Calculated properties

NbMo$_3$W$_2$CN$_5$ (No. 6) by DFT (LDA) (remark: doubtful: it includes the strain energy of another functional's geometry) -> E$_{mix}$ (ref. NbW$_5$CN$_5$ and NbMo$_5$CN$_5$, both Pm) -10.07 meV/atom